Simulation summary

r2SCAN+rVV10 predicts that bis(ethylcyclopentadienyl)ruthenium adsorbed on a full inhibitor layer of acetylacetone (enol) (bound by Hacac + OH* → C5H7O2* + H2O; 2.8 per nm²), less one molecule per cell, on Cu2O(100) with 5.6 bridging OH per nm² (a model of copper's native oxide) (1.43 nm² cell) (remark: not checked against measurements) has an energy change on adsorption of the intact molecule (negative if bound) of -0.93 eV. transition-state theory on rev-vdW-DF2//r2SCAN+rVV10 (no better than guessing on published processes) gives the initial uptake of MoCl5 after the inhibitor 1-octanethiol (100 Pa; a full layer wherever it stays) on pristine Mo(110) compared to a-SiO2 with a surface OH density of 4.1 per nm² (precursor pressure at the surface 10 Pa) (remark: this method missed its lab check on sticking probabilities; first steps on ideal surfaces, not a film's selectivity; one patch of a glass that a learned potential made; the slab has a lower form; this approach missed its lab check on selectivity; uptake on Mo(110) is rough; uptake on SiO2 may be too low) a lg of the substrate-to-substrate uptake rate ratio, Mo(110) divided by SiO2, T = 250 °C of -25.2, a lg of the substrate-to-substrate uptake rate ratio, Mo(110) divided by SiO2, T = 400 °C of -19.6 and a lg of the substrate-to-substrate uptake rate ratio, Mo(110) divided by SiO2, T = 550 °C of -16.0. HSE06 predicts that V_O–H complex near the a-Al2O3/a-InGa3Zn2O8 interface (d_int = 0.4 Å (in a-Al2O3, from interface #2)) (remark: one site in one model; includes a wider rearrangement of the stack; a lower structure may be missing; the passivant doesn't stay bonded at the defect; not checked against measurements) has a ΔE_pass relative to H2 molecules, E_F at mid-gap of a-InGa3Zn2O8 (negative = exothermic) of -1.58 eV. transition-state theory on optB88-vdW//r2SCAN+rVV10 gives the reaction Ru(EtCp)2 → C14H17Ru* + H* (by C-H scission; Ru(EtCp)2 = bis(ethylcyclopentadienyl)ruthenium) at a full inhibitor layer of butylamine (bound by BuNH2 → C4H10N* + ½ H2; 6.1 per nm²), less one molecule per cell, on clean Cu(111) surface (surface cell area 1.48 nm², p = 10 Pa) (remark: not checked against measurements; an unconfirmed saddle; assumes that the H is carried off; with estimated vibrations) a base-10 logarithm of the per-site net rate in s⁻¹ at 150 °C, assuming no competing reactions of -16.5, a base-10 logarithm of the per-site net rate in s⁻¹ at 250 °C, assuming no competing reactions of -13.4 and a base-10 logarithm of the per-site net rate in s⁻¹ at 350 °C, assuming no competing reactions of -11.3. HSE06 gives B on Si's site next to In on Si's site in diamond cubic Si (space group Fd-3m) (charge -1, spin 1/2, about C3v symmetry, nucleus: Si with 4 Si at 2.36 Å, 6.33 Å from the atom with the most spin, mean of 3 alike) an atomic spin population (Voronoi partitioning) of 0.008 electrons and a PAW-sphere p spin population of the atom of 0.004 electrons. r2SCAN+rVV10 predicts that a Zn atom (in C2H5Zn; bonded to C, and to 3 O of the surface) of reacted ZnEt2 (split into C2H5Zn (on O) and C2H5 (on Al)) on amorphous Al2O3 with 7.2 OH per nm² (coverage 0.45 per nm²) (remark: one small patch, and a learned potential made the glass; the surface is metastable, as it has a lower form; other products may be lower) has a bond length d(Zn-C) of 1.96 angstrom, a shortest Zn–O bond length to the surface of 2.17 angstrom, a max. Zn-O bond length (adsorbate-substrate) of 2.21 angstrom and a height above the topmost non-hydrogen atom of the adsorbate-free surface of -0.6 angstrom. r2SCAN with semicore states gives an In atom (bonded to 6 O at 2.09 to 2.49 Å) in amorphous In-Zn oxide (In:Zn = 1:2) (defect-free, quenched sample 2) (remark: such values missed their lab check, which had only other elements; a learned potential made the glass; the sign means little, as η is near 1) an indium-115 quadrupolar coupling C_Q of -153 MHz. PBEsol predicts that Ce-substituted Pca2₁ ZrO2, 6.25% of cation sites ((111) layer biaxially strained by +1%, one Zr30Ce2O64 quasirandom cell, no configurational averaging) (remark: not checked against measurements) has a calculated bandgap energy (counting any defect levels) of 2.05 eV. PBEsol (partly with r2SCAN force constants) + T-matrix and Boltzmann transport predicts that C_Hf in baddeleyite-type hafnium oxide (neutral defect, carbon relaxed off-site into a vacancy–interstitial-like configuration, averaged over crystal directions) (remark: the same calculation in r2SCAN missed its lab check; the host's anharmonic force constants fit less well than usual) has a lattice thermal conductivity at 300 K for a defect concentration of 1 × 10¹⁷ cm⁻³ of 13.1 W/(m K), a κ_lat(300 K) at a defect concentration of 1×10¹⁸ cm⁻³ of 13.1 W/(m K), a κ_ph (T = 300 K, n_def = 1 × 10¹⁹ cm⁻³) of 12.5 W/(m K), a κ_L at 300 K with 1 × 10²⁰ defects/cm³ of 9.42 W/(m K) and a κ_ph (T = 300 K, n_def = 1 × 10²¹ cm⁻³) of 4.38 W/(m K). rev-vdW-DF2 gives the adsorbate reaction HCl* + O* ⟶ OH* + Cl* on the (0001) surface of cobalt (remark: this method missed its lab check; the path may rise further; only an estimate, as no saddle converged) a reaction barrier referenced to the separately adsorbed reactants of 0.06 eV. ωB97M-V/C-PCM//B3LYP-D4 gives the aqueous cleavage of the Si-N bond of Si(OPO(OH)2)(OH)2-NHSiH3 (a cluster model of nitride in phosphoric acid) by water (helped by H3PO4) (3 extra explicit H2O, [etchant] = 1 M, associative pathway) (remark: this method missed its lab check; the change with temperature is unreliable; ωB97M-V's Si-N barriers are far below those from measured etch rates) a log10 of the per-bond transition state theory rate in s⁻¹ at 80 °C in 1 M etchant of 7.4 and a log10 of the per-bond transition state theory rate in s⁻¹ at 160 °C in 1 M etchant of 6.2. HSE06+rVV10 on r2SCAN+rVV10 geometries gives single Zr atom on free-standing graphene with a six-atom vacancy (one ring removed) whose 6 edge atoms are each terminated by one H (remark: the same calculation in r2SCAN+rVV10 missed its lab check) an energy at the top of the pass-through barrier, relative to the atom far from the sheet of -1.45 eV and an energy at the through-sheet saddle point with respect to an adatom on the defect-free sheet of 0.56 eV. rev-vdW-DF2//r2SCAN+rVV10 predicts that RuAl(110) slab, initially bare, with H surface coverage of 8.0 atoms per square nanometre (1.00 nm^2 surface supercell) (remark: r2SCAN+rVV10 missed its lab check on level shifts; r2SCAN+rVV10's magnetism here may be an artefact) has a work function of 5.05 eV and a Δφ vs. the unmodified surface of 0.12 eV. HSE06 on r2SCAN geometries gives an O atom (bonded to 2 In and 2 Zn at 2.01 to 2.13 Å) in amorphous ternary oxide containing indium and zinc in a mole ratio of 1 to 3 (sample 3, generated by quenching, no defect introduced) (remark: such values missed their lab check; a learned potential made the glass) a ¹⁷O NMR quadrupolar coupling parameter C_Q of 3.08 MHz. r2SCAN gives the Mo_Al-O_i pair in aluminum (space group No. 225) (supercell of 108 sites, pair distance 4.31 Å, 1 shared host neighbour, O with 4 neighbouring Al) a minimum O-Al distance of 1.86 angstrom. r2SCAN-D4//ωB97X-D3(BJ) predicts that the gas-phase ion-pair formation e⁻ + In(NH3) → In⁻ + NH3⁺ + e⁻ (remark: not checked against measurements; an atom's spin-orbit lowering may be too small) has a thermochemical onset at 0 K of 9.81 eV.